Relaxed structures from a DFT study of interstitial H near the interface of h-BN on monolayer WSe2

They can include metastable forms and reference structures, such as a clean host or a free molecule. Learned potentials proposed many of the starting structures, and made any amorphous part.

A periodic cell (B84HN84Se32W16, charge -1), relaxed in r2SCAN+rVV10:
217
Lattice="13.1978 0 0 0 11.4296 0 0 0 16.7688" pbc="T T T"
Se 1.411 0.694 1.589
Se 4.713 0.699 1.604
Se 8.003 0.692 1.603
Se 11.305 0.697 1.589
Se 3.058 3.555 1.59
Se 6.356 3.555 1.598
Se 9.649 3.554 1.589
Se 12.955 3.554 1.584
Se 1.411 6.415 1.585
Se 4.708 6.412 1.592
Se 8.005 6.417 1.591
Se 11.303 6.41 1.584
Se 3.058 9.271 1.595
Se 6.351 9.275 1.604
Se 9.652 9.271 1.594
Se 12.952 9.271 1.586
W 12.957 5.46 3.248
W 1.406 2.601 3.252
W 4.706 2.605 3.264
W 8.006 2.601 3.262
W 11.305 2.604 3.252
W 3.057 5.46 3.254
W 6.359 5.461 3.26
W 9.656 5.46 3.252
W 1.406 8.319 3.254
W 4.705 8.316 3.263
W 8.005 8.319 3.262
W 11.305 8.315 3.253
W 3.059 11.176 3.262
W 6.357 11.175 3.269
W 9.659 11.175 3.261
W 12.956 11.175 3.252
Se 1.403 0.697 4.92
Se 4.707 0.701 4.931
Se 8.009 0.695 4.931
Se 11.312 0.701 4.92
Se 3.049 3.558 4.922
Se 6.357 3.557 4.926
Se 9.656 3.558 4.92
Se 12.954 3.557 4.915
Se 1.407 6.413 4.917
Se 4.704 6.407 4.924
Se 8.011 6.412 4.923
Se 11.306 6.408 4.916
Se 3.052 9.269 4.924
Se 6.353 9.269 4.931
Se 9.659 9.268 4.923
Se 12.951 9.272 4.918
B 2.582 0.343 8.349
B 9.176 0.342 8.348
N 3.992 0.615 8.346
B 0.224 1.159 8.34
B 6.821 1.156 8.344
N 8.236 1.432 8.344
N 5.878 2.247 8.325
N 12.478 2.247 8.338
B 8.706 2.789 8.348
B 6.349 3.605 8.332
B 12.949 3.608 8.343
N 1.165 3.881 8.341
N 7.764 3.88 8.325
B 3.993 4.423 8.339
B 10.591 4.423 8.34
N 5.406 4.696 8.327
N 12.006 4.697 8.339
B 1.636 5.241 8.346
B 8.233 5.24 8.333
N 3.05 5.513 8.326
N 9.649 5.513 8.32
B 5.878 6.057 8.347
N 7.291 6.328 8.346
B 3.523 6.874 8.339
B 10.12 6.875 8.336
N 4.936 7.146 8.347
B 7.762 7.691 8.347
N 2.579 7.961 8.333
N 9.178 7.962 8.327
B 5.408 8.507 8.348
N 6.822 8.777 8.345
B 3.053 9.323 8.334
B 9.648 9.324 8.332
N 4.465 9.594 8.325
N 11.064 9.595 8.33
B 0.696 10.139 8.339
B 7.291 10.14 8.344
N 2.108 10.412 8.328
N 8.707 10.412 8.323
B 4.939 10.956 8.345
B 11.534 10.956 8.338
N 6.35 11.227 8.307
N 12.95 11.228 8.323
N 10.592 0.614 8.351
N 1.637 1.432 8.352
B 4.466 1.973 8.35
B 11.063 1.974 8.354
B 2.109 2.792 8.355
N 3.522 3.063 8.354
N 10.122 3.063 8.354
B 12.477 6.058 8.357
N 0.693 6.329 8.362
N 11.535 7.147 8.355
B 1.166 7.69 8.357
B 12.007 8.507 8.353
N 0.223 8.778 8.358
N 2.566 0.344 11.547
B 3.996 0.601 11.53
N 6.827 1.185 11.491
B 8.215 1.436 11.532
B 5.892 2.243 11.532
N 8.71 2.802 11.547
N 6.35 3.621 11.545
N 7.768 7.686 11.543
B 6.831 8.796 11.53
N 3.038 9.321 11.545
N 9.655 9.319 11.545
B 4.461 9.616 11.53
N 7.306 10.124 11.489
B 8.689 10.404 11.531
N 4.909 10.954 11.486
N 9.172 0.344 11.583
B 10.576 0.613 11.604
N 0.216 1.16 11.611
B 1.633 1.429 11.591
N 4.464 1.976 11.583
N 11.06 1.976 11.61
B 12.471 2.246 11.616
N 2.106 2.792 11.611
B 3.529 3.057 11.606
B 10.116 3.066 11.589
N 12.948 3.608 11.619
B 1.167 3.878 11.62
B 7.763 3.884 11.559
N 3.993 4.427 11.612
N 10.594 4.427 11.606
B 5.41 4.703 11.588
B 12.006 4.696 11.616
N 1.637 5.241 11.622
N 8.238 5.245 11.585
B 3.054 5.515 11.618
B 9.649 5.515 11.595
N 5.878 6.064 11.597
N 12.478 6.056 11.618
B 0.694 6.329 11.619
B 7.294 6.335 11.577
N 3.521 6.876 11.609
N 10.124 6.873 11.594
B 11.534 7.145 11.607
B 4.94 7.161 11.601
N 1.162 7.689 11.61
B 2.578 7.965 11.59
B 9.178 7.963 11.559
N 5.406 8.513 11.582
N 12.005 8.505 11.606
B 0.22 8.778 11.606
B 11.059 9.594 11.587
N 0.685 10.139 11.596
B 2.103 10.412 11.561
N 11.529 10.956 11.607
B 12.941 11.228 11.606
B 6.346 11.231 11.921
H 6.343 11.229 13.135
B 2.592 0.344 14.933
N 10.594 0.617 14.903
B 0.231 1.161 14.881
N 1.646 1.433 14.884
B 11.067 1.976 14.878
N 12.483 2.249 14.878
B 2.118 2.793 14.882
B 8.708 2.79 14.929
N 3.531 3.063 14.904
N 10.124 3.064 14.877
B 6.355 3.605 14.946
B 12.955 3.61 14.873
N 1.172 3.882 14.88
N 7.769 3.882 14.923
B 4.001 4.425 14.897
B 10.595 4.425 14.874
N 5.414 4.697 14.905
N 12.011 4.699 14.873
B 1.643 5.244 14.874
B 8.238 5.244 14.888
N 3.057 5.515 14.895
N 9.654 5.516 14.89
B 5.884 6.06 14.887
B 12.483 6.061 14.858
N 0.699 6.333 14.857
N 7.297 6.335 14.881
B 3.53 6.878 14.896
B 10.124 6.878 14.884
N 4.943 7.151 14.905
N 11.54 7.15 14.862
B 1.173 7.694 14.865
B 7.767 7.698 14.927
N 2.587 7.967 14.901
N 9.182 7.967 14.924
B 12.011 8.511 14.867
N 0.229 8.782 14.862
B 3.062 9.328 14.947
B 9.65 9.329 14.947
N 11.067 9.599 14.903
B 0.702 10.142 14.888
N 2.116 10.414 14.927
B 11.538 10.96 14.896
N 12.955 11.231 14.896
B 9.18 0.345 14.986
N 4.003 0.614 15.021
N 8.237 1.432 15.024
B 4.473 1.974 14.984
N 5.886 2.245 15.041
B 5.415 8.512 14.983
N 6.828 8.786 15.017
N 4.474 9.6 15.042
N 8.708 10.416 15.044
B 6.824 1.153 15.144
B 7.292 10.149 15.142
B 4.951 10.96 15.142
N 6.356 11.23 15.361

A periodic cell (B84HN84Se32W16, net moment 1 μB), relaxed in r2SCAN+rVV10:
217
Lattice="13.1978 0 0 0 11.4296 0 0 0 16.7688" pbc="T T T"
Se 1.698 1.041 1.58
Se 4.997 1.042 1.582
Se 8.298 1.041 1.59
Se 11.594 1.043 1.585
Se 0.044 3.899 1.58
Se 3.345 3.903 1.579
Se 6.645 3.899 1.582
Se 9.943 3.904 1.583
Se 1.696 6.758 1.578
Se 4.999 6.758 1.582
Se 8.295 6.758 1.585
Se 11.595 6.758 1.583
Se 0.044 9.618 1.583
Se 3.345 9.614 1.582
Se 6.645 9.619 1.59
Se 9.944 9.613 1.592
W 0.048 0.092 3.247
W 3.348 0.089 3.246
W 1.697 2.948 3.244
W 4.994 2.948 3.246
W 8.296 2.949 3.25
W 11.594 2.949 3.248
W 0.049 5.804 3.245
W 3.347 5.807 3.244
W 6.647 5.804 3.248
W 9.946 5.807 3.248
W 1.695 8.663 3.246
W 4.995 8.662 3.249
W 6.646 0.093 3.252
W 9.948 0.09 3.253
W 8.294 8.662 3.253
W 11.597 8.662 3.251
Se 1.699 1.043 4.91
Se 4.993 1.044 4.914
Se 8.297 1.043 4.916
Se 11.597 1.044 4.915
Se 0.047 3.9 4.91
Se 3.344 3.904 4.909
Se 6.643 3.899 4.912
Se 9.945 3.904 4.913
Se 1.697 6.757 4.91
Se 4.996 6.756 4.911
Se 8.295 6.756 4.915
Se 11.598 6.755 4.912
Se 0.047 9.619 4.913
Se 3.343 9.614 4.912
Se 6.642 9.618 4.916
Se 9.945 9.613 4.917
B 9.096 0.235 8.346
N 3.912 0.508 8.34
N 10.511 0.508 8.332
B 0.142 1.053 8.349
B 6.741 1.053 8.342
B 4.384 1.869 8.345
B 10.982 1.868 8.339
N 5.798 2.142 8.338
N 12.397 2.141 8.339
N 10.04 2.956 8.347
B 6.269 3.502 8.34
B 12.868 3.502 8.343
N 7.684 3.773 8.344
B 3.912 4.318 8.345
B 10.511 4.317 8.337
N 5.326 4.59 8.34
N 11.925 4.59 8.338
B 1.555 5.134 8.344
B 8.154 5.134 8.333
N 2.97 5.407 8.339
N 9.568 5.407 8.327
N 0.612 6.223 8.344
N 7.211 6.222 8.335
B 10.04 6.768 8.342
B 1.084 7.583 8.346
B 7.683 7.583 8.336
N 2.499 7.856 8.342
N 9.097 7.856 8.33
N 6.741 8.671 8.344
B 2.97 9.217 8.342
B 9.568 9.217 8.335
N 4.385 9.488 8.345
N 10.984 9.489 8.339
B 0.613 10.032 8.34
B 7.212 10.032 8.335
N 2.027 10.305 8.339
N 8.625 10.305 8.326
B 4.855 10.849 8.334
B 11.454 10.849 8.331
N 6.269 11.122 8.325
N 12.868 11.122 8.331
B 2.498 0.236 8.353
N 1.555 1.325 8.376
N 8.154 1.325 8.365
B 2.027 2.685 8.365
B 8.626 2.684 8.354
N 3.441 2.956 8.358
N 1.085 3.774 8.353
B 5.797 5.951 8.351
B 12.396 5.951 8.351
B 3.441 6.768 8.352
N 4.855 7.04 8.372
N 11.454 7.04 8.368
B 5.327 8.399 8.356
B 11.925 8.4 8.356
N 0.142 8.671 8.351
N 9.101 0.26 11.529
N 9.579 9.206 11.526
N 7.188 10.034 11.527
N 2.493 0.241 11.619
B 3.906 0.513 11.607
B 10.51 0.519 11.565
N 0.138 1.057 11.617
N 6.738 1.056 11.593
B 1.551 1.329 11.62
B 8.154 1.336 11.565
N 4.381 1.873 11.617
N 10.983 1.878 11.583
B 5.795 2.145 11.612
B 12.395 2.147 11.605
N 2.024 2.689 11.622
N 8.623 2.696 11.583
B 3.438 2.962 11.622
B 10.038 2.964 11.589
N 6.266 3.506 11.617
N 12.867 3.507 11.615
B 1.083 3.778 11.62
B 7.68 3.782 11.604
N 3.91 4.322 11.623
N 10.51 4.323 11.605
B 5.324 4.595 11.62
B 11.924 4.595 11.609
N 1.554 5.138 11.621
N 8.152 5.142 11.609
B 2.967 5.41 11.621
B 9.567 5.41 11.598
N 5.795 5.956 11.615
N 12.396 5.954 11.609
B 0.611 6.227 11.615
B 7.209 6.23 11.608
N 3.437 6.77 11.617
N 10.04 6.767 11.58
B 4.85 7.042 11.606
B 11.453 7.042 11.589
N 1.083 7.587 11.615
N 7.68 7.591 11.592
B 2.495 7.859 11.615
B 9.099 7.857 11.562
N 5.317 8.402 11.583
N 11.928 8.401 11.582
B 0.141 8.675 11.604
B 6.731 8.677 11.564
N 2.964 9.22 11.611
B 4.377 9.493 11.591
B 10.983 9.488 11.563
N 0.609 10.037 11.615
B 2.022 10.31 11.616
N 4.845 10.854 11.584
N 11.449 10.854 11.593
B 6.259 11.125 11.564
B 12.863 11.126 11.611
B 8.623 10.31 11.721
H 8.622 10.307 13.084
B 2.494 0.24 14.882
N 3.908 0.511 14.902
B 0.138 1.057 14.892
B 6.737 1.057 14.949
N 1.551 1.329 14.859
N 8.151 1.328 14.94
B 4.38 1.872 14.897
B 10.979 1.873 14.922
N 5.795 2.145 14.912
N 12.393 2.145 14.899
B 2.024 2.688 14.867
B 8.623 2.689 14.902
N 3.438 2.96 14.876
N 10.037 2.96 14.896
B 6.266 3.506 14.897
B 12.865 3.506 14.886
N 1.081 3.777 14.876
N 7.681 3.777 14.89
B 3.909 4.321 14.885
B 10.508 4.322 14.893
N 5.323 4.594 14.89
N 11.921 4.594 14.888
B 1.552 5.138 14.884
B 8.151 5.138 14.901
N 2.966 5.411 14.889
N 9.565 5.411 14.905
B 5.794 5.955 14.886
B 12.393 5.955 14.879
N 0.608 6.227 14.883
N 7.208 6.228 14.91
B 3.438 6.772 14.878
B 10.037 6.771 14.917
N 4.852 7.044 14.866
N 11.45 7.044 14.879
B 1.081 7.587 14.883
N 2.495 7.86 14.886
B 5.322 8.403 14.907
B 11.922 8.403 14.907
N 0.138 8.675 14.887
B 2.966 9.22 14.893
N 4.381 9.492 14.907
B 0.609 10.036 14.9
N 2.022 10.309 14.894
B 4.85 10.853 14.932
N 12.864 11.126 14.921
B 9.094 0.246 15.025
N 10.506 0.512 14.978
B 7.68 7.587 14.954
N 9.095 7.861 14.979
N 6.737 8.676 14.966
B 9.57 9.216 15.038
N 10.979 9.492 14.972
B 7.201 10.035 15.039
B 11.451 10.853 14.962
N 6.265 11.125 14.988
N 8.621 10.31 15.117

A periodic cell (B84HN84Se32W16, net moment 1 μB), relaxed in r2SCAN+rVV10:
217
Lattice="13.1978 0 0 0 11.4296 0 0 0 16.7688" pbc="T T T"
Se 1.534 0.695 1.581
Se 4.835 0.699 1.59
Se 8.13 0.694 1.589
Se 11.432 0.698 1.58
Se 3.18 3.557 1.582
Se 6.48 3.555 1.585
Se 9.776 3.556 1.58
Se 13.079 3.554 1.579
Se 1.535 6.414 1.579
Se 4.833 6.411 1.583
Se 8.132 6.415 1.581
Se 11.43 6.41 1.578
Se 3.181 9.27 1.585
Se 6.477 9.274 1.59
Se 9.779 9.27 1.583
Se 13.077 9.272 1.579
W 1.531 2.602 3.245
W 8.131 2.602 3.249
W 11.43 2.604 3.244
W 3.182 5.461 3.246
W 6.484 5.461 3.248
W 9.782 5.461 3.244
W 13.083 5.46 3.243
W 1.53 8.319 3.246
W 8.13 8.319 3.249
W 11.43 8.316 3.245
W 9.784 11.174 3.249
W 13.081 11.176 3.245
W 4.831 2.605 3.251
W 4.83 8.316 3.25
W 3.184 11.175 3.25
W 6.482 11.176 3.254
Se 1.53 0.696 4.912
Se 4.832 0.7 4.917
Se 8.134 0.696 4.916
Se 11.434 0.7 4.911
Se 3.177 3.559 4.912
Se 6.481 3.556 4.914
Se 9.78 3.559 4.91
Se 13.079 3.556 4.908
Se 1.533 6.413 4.91
Se 4.831 6.409 4.913
Se 8.135 6.413 4.912
Se 11.432 6.409 4.909
Se 3.178 9.269 4.913
Se 6.478 9.271 4.916
Se 9.781 9.269 4.912
Se 13.076 9.272 4.91
B 2.542 0.328 8.348
B 9.141 0.328 8.345
N 3.956 0.6 8.347
B 0.186 1.145 8.342
B 6.785 1.144 8.335
B 4.428 1.96 8.348
N 5.842 2.232 8.33
N 12.441 2.232 8.341
B 6.313 3.593 8.332
B 12.913 3.593 8.343
N 1.129 3.866 8.347
N 7.728 3.866 8.336
B 3.957 4.409 8.342
B 10.556 4.409 8.344
N 5.37 4.682 8.334
N 11.969 4.682 8.342
B 1.6 5.226 8.345
B 8.198 5.226 8.336
N 3.014 5.498 8.332
N 9.613 5.498 8.328
B 5.841 6.043 8.347
N 7.255 6.314 8.349
B 3.486 6.859 8.34
B 10.084 6.859 8.34
B 7.727 7.675 8.348
N 2.542 7.947 8.338
N 9.141 7.947 8.333
B 3.015 9.308 8.334
B 9.613 9.308 8.333
N 4.429 9.58 8.334
N 11.028 9.581 8.34
B 0.658 10.124 8.343
B 7.256 10.124 8.337
N 2.071 10.397 8.334
N 8.67 10.397 8.329
B 4.9 10.941 8.335
B 11.498 10.941 8.339
N 6.314 11.213 8.318
N 12.913 11.213 8.33
N 10.555 0.6 8.351
N 1.6 1.417 8.36
N 8.199 1.417 8.351
B 11.027 1.96 8.354
B 2.072 2.777 8.359
B 8.671 2.777 8.353
N 3.486 3.049 8.363
N 10.085 3.048 8.363
B 12.44 6.043 8.356
N 0.656 6.315 8.359
N 4.899 7.132 8.356
N 11.498 7.132 8.362
B 1.128 7.675 8.356
B 5.371 8.492 8.351
B 11.97 8.492 8.359
N 0.186 8.763 8.367
N 6.785 8.763 8.356
N 6.788 1.165 11.53
N 7.266 10.111 11.529
N 4.876 10.939 11.529
N 2.533 0.33 11.584
N 9.137 0.329 11.593
B 3.947 0.6 11.565
B 10.551 0.601 11.61
N 0.18 1.146 11.618
B 1.594 1.418 11.607
B 8.197 1.424 11.565
N 4.426 1.961 11.594
N 11.023 1.962 11.616
B 5.841 2.241 11.566
B 12.437 2.234 11.62
N 2.068 2.778 11.617
N 8.671 2.783 11.583
B 3.483 3.05 11.612
B 10.083 3.052 11.605
N 6.311 3.601 11.583
N 12.91 3.594 11.621
B 1.126 3.867 11.621
B 7.726 3.869 11.59
N 3.954 4.412 11.618
N 10.555 4.412 11.615
B 5.368 4.687 11.605
B 11.968 4.683 11.62
N 1.598 5.227 11.623
N 8.198 5.228 11.605
B 3.012 5.5 11.62
B 9.612 5.5 11.609
N 5.84 6.047 11.61
N 12.439 6.043 11.621
B 0.655 6.315 11.621
B 7.255 6.315 11.599
N 3.483 6.861 11.616
N 10.084 6.859 11.609
B 4.897 7.135 11.61
B 11.497 7.131 11.615
N 1.125 7.675 11.617
N 7.728 7.672 11.582
B 2.538 7.947 11.606
B 9.141 7.947 11.589
N 5.368 8.496 11.593
N 11.968 8.492 11.615
B 0.183 8.764 11.615
B 6.786 8.762 11.564
N 3.005 9.307 11.583
N 9.615 9.306 11.582
B 4.418 9.582 11.565
B 11.026 9.58 11.604
N 0.652 10.126 11.611
B 2.065 10.398 11.591
B 8.671 10.393 11.564
N 11.494 10.942 11.615
B 12.908 11.214 11.615
B 6.31 11.215 11.723
H 6.309 11.214 13.084
B 2.543 0.326 14.917
B 9.143 0.326 14.947
N 10.555 0.597 14.897
B 0.188 1.142 14.889
N 1.602 1.415 14.88
B 4.429 1.958 14.947
B 11.027 1.958 14.883
N 12.442 2.23 14.887
B 2.074 2.775 14.881
B 8.672 2.776 14.907
N 3.489 3.045 14.888
N 10.085 3.046 14.871
B 6.315 3.592 14.928
B 12.914 3.591 14.885
N 1.131 3.863 14.884
N 7.729 3.864 14.908
B 3.959 4.407 14.896
B 10.557 4.407 14.882
N 5.372 4.68 14.902
N 11.971 4.68 14.884
B 1.601 5.224 14.885
B 8.2 5.225 14.893
N 3.016 5.496 14.899
N 9.614 5.496 14.896
B 5.843 6.042 14.888
B 12.442 6.041 14.871
N 0.658 6.312 14.87
N 7.257 6.313 14.883
B 3.487 6.857 14.897
B 10.086 6.857 14.89
N 4.901 7.131 14.89
N 11.5 7.13 14.866
B 1.13 7.673 14.875
B 7.729 7.673 14.91
N 2.544 7.946 14.901
N 9.143 7.946 14.913
B 5.373 8.49 14.939
B 11.972 8.49 14.872
N 0.188 8.761 14.864
B 3.015 9.306 14.929
B 9.615 9.305 14.929
N 11.028 9.578 14.898
B 0.658 10.122 14.891
N 2.072 10.395 14.916
B 11.499 10.939 14.898
N 12.914 11.211 14.9
N 3.958 0.597 14.966
B 6.789 1.148 15.039
N 8.199 1.415 14.957
N 5.844 2.23 14.982
N 6.787 8.763 14.95
N 4.43 9.579 14.977
B 7.262 10.117 15.036
N 8.671 10.395 14.982
B 4.895 10.938 15.04
N 6.315 11.211 15.128

A periodic cell (B84HN84Se32W16, net moment 1 μB), relaxed in r2SCAN+rVV10:
217
Lattice="13.1978 0 0 0 11.4296 0 0 0 16.7688" pbc="T T T"
Se 1.596 1.06 1.585
Se 4.894 1.062 1.592
Se 8.191 1.059 1.591
Se 11.491 1.062 1.583
Se 3.243 3.922 1.584
Se 6.542 3.918 1.587
Se 9.839 3.921 1.583
Se 13.142 3.918 1.581
Se 1.594 6.778 1.582
Se 4.894 6.777 1.587
Se 8.191 6.779 1.585
Se 11.492 6.776 1.582
Se 3.244 9.633 1.589
Se 6.541 9.637 1.594
Se 9.841 9.633 1.587
Se 13.14 9.636 1.583
W 13.142 0.11 3.248
W 1.594 2.967 3.248
W 11.492 2.968 3.247
W 3.243 5.825 3.249
W 9.843 5.825 3.248
W 13.143 5.823 3.246
W 1.592 8.682 3.25
W 11.493 8.681 3.249
W 3.244 0.109 3.253
W 6.543 0.111 3.257
W 9.845 0.108 3.252
W 4.892 2.969 3.253
W 8.193 2.967 3.251
W 6.545 5.824 3.251
W 4.893 8.681 3.254
W 8.193 8.682 3.254
Se 1.592 1.062 4.914
Se 4.892 1.064 4.92
Se 8.195 1.061 4.918
Se 11.493 1.064 4.914
Se 3.24 3.923 4.915
Se 6.543 3.919 4.916
Se 9.842 3.923 4.914
Se 13.141 3.919 4.912
Se 1.592 6.776 4.914
Se 4.893 6.773 4.916
Se 8.194 6.776 4.916
Se 11.493 6.774 4.912
Se 3.241 9.632 4.917
Se 6.541 9.635 4.92
Se 9.844 9.632 4.916
Se 13.14 9.637 4.914
N 3.942 0.509 8.34
N 10.541 0.509 8.344
B 6.771 1.053 8.346
B 4.414 1.87 8.341
B 11.013 1.87 8.347
N 5.828 2.143 8.333
N 12.427 2.143 8.345
B 6.299 3.503 8.337
B 12.899 3.503 8.348
N 7.714 3.775 8.34
B 3.942 4.319 8.343
B 10.541 4.319 8.345
N 5.356 4.592 8.339
N 11.955 4.592 8.348
B 1.586 5.136 8.346
B 8.184 5.136 8.337
N 3 5.408 8.339
N 9.599 5.408 8.335
N 7.241 6.224 8.342
B 7.713 7.585 8.341
N 2.529 7.857 8.342
N 9.128 7.858 8.337
N 6.771 8.672 8.345
B 3.001 9.218 8.34
B 9.599 9.218 8.338
N 4.415 9.489 8.338
N 11.014 9.49 8.344
B 0.643 10.034 8.344
B 7.241 10.034 8.337
N 2.057 10.307 8.341
N 8.656 10.307 8.334
B 4.886 10.851 8.335
B 11.484 10.851 8.34
N 6.299 11.123 8.325
N 12.898 11.123 8.337
B 2.528 0.238 8.354
B 9.126 0.238 8.35
B 0.173 1.054 8.354
N 1.586 1.326 8.377
N 8.185 1.326 8.368
B 2.058 2.686 8.363
B 8.656 2.686 8.356
N 3.471 2.958 8.352
N 10.071 2.958 8.352
N 1.115 3.775 8.352
B 5.827 5.952 8.353
B 12.426 5.953 8.363
N 0.642 6.224 8.354
B 3.472 6.769 8.352
B 10.071 6.769 8.351
N 4.885 7.041 8.373
N 11.484 7.041 8.379
B 1.115 7.585 8.351
B 5.357 8.401 8.354
B 11.956 8.401 8.362
N 0.172 8.673 8.356
N 6.774 1.078 11.531
N 7.253 10.024 11.53
N 4.862 10.852 11.531
N 2.519 0.243 11.587
N 9.123 0.242 11.595
B 3.933 0.513 11.568
B 10.537 0.514 11.612
N 0.167 1.059 11.621
B 1.58 1.331 11.61
B 8.184 1.337 11.566
N 4.412 1.874 11.597
N 11.01 1.875 11.618
B 12.423 2.147 11.622
B 5.828 2.154 11.567
N 2.055 2.691 11.621
N 8.657 2.696 11.585
B 3.47 2.963 11.615
B 10.069 2.965 11.607
N 6.297 3.514 11.585
N 12.896 3.507 11.624
B 1.113 3.78 11.625
B 7.712 3.782 11.591
N 3.94 4.324 11.621
N 10.541 4.325 11.617
B 5.354 4.6 11.608
B 11.954 4.596 11.622
N 1.584 5.14 11.627
N 8.184 5.141 11.607
B 2.998 5.413 11.624
B 9.598 5.413 11.612
N 5.826 5.96 11.613
N 12.426 5.956 11.624
B 0.641 6.228 11.625
B 7.241 6.228 11.602
N 3.469 6.774 11.62
N 10.07 6.772 11.612
B 4.883 7.048 11.613
B 11.483 7.045 11.618
N 1.111 7.588 11.621
N 7.714 7.585 11.584
B 2.524 7.86 11.61
B 9.127 7.86 11.592
N 5.354 8.409 11.596
N 11.955 8.405 11.618
B 0.169 8.677 11.618
B 6.773 8.675 11.566
N 2.992 9.22 11.587
N 9.602 9.219 11.584
B 4.405 9.495 11.568
B 11.013 9.493 11.607
N 0.638 10.039 11.614
B 2.051 10.311 11.595
B 8.658 10.306 11.566
N 11.481 10.855 11.617
B 12.894 11.128 11.618
B 6.297 11.128 11.724
H 6.297 11.127 13.086
B 2.526 0.242 14.919
B 9.126 0.242 14.944
N 10.539 0.513 14.908
B 0.171 1.058 14.885
N 1.586 1.33 14.872
N 8.182 1.33 14.941
B 11.012 1.874 14.893
N 12.426 2.146 14.889
B 2.057 2.69 14.885
B 8.655 2.691 14.906
N 3.472 2.961 14.906
N 10.069 2.962 14.886
B 6.299 3.509 14.929
B 12.898 3.507 14.886
N 1.115 3.779 14.886
N 7.713 3.78 14.908
B 3.942 4.323 14.903
B 10.541 4.323 14.887
N 5.356 4.596 14.903
N 11.954 4.596 14.884
B 1.585 5.14 14.891
B 8.184 5.141 14.898
N 3 5.413 14.899
N 9.598 5.413 14.895
B 5.827 5.958 14.889
B 12.426 5.956 14.872
N 0.642 6.228 14.882
N 7.241 6.229 14.897
B 3.471 6.774 14.893
B 10.07 6.773 14.886
N 4.885 7.047 14.881
N 11.483 7.045 14.857
B 1.114 7.589 14.887
B 7.714 7.589 14.924
N 2.529 7.862 14.903
N 9.127 7.862 14.916
B 5.356 8.405 14.943
B 11.955 8.405 14.875
N 0.171 8.677 14.88
B 2.998 9.222 14.931
B 9.599 9.222 14.93
N 11.012 9.494 14.9
B 0.642 10.038 14.898
N 2.056 10.311 14.918
B 11.483 10.854 14.903
N 12.897 11.127 14.9
N 3.941 0.513 14.981
B 6.772 1.065 15.031
B 4.413 1.875 14.96
N 5.828 2.147 14.984
N 6.771 8.678 14.97
N 4.414 9.495 14.98
B 7.245 10.034 15.041
N 8.654 10.311 14.981
B 4.878 10.854 15.046
N 6.299 11.128 15.124
